DFT results

[DFT (r2SCAN)] hexagonal NbSi2 in P6_222, P on Si's site near Si on Nb's site (remark: another form has nearly the same energy): distance from the P defect atom to the nearest Si site of the perfect lattice = 0.12 Å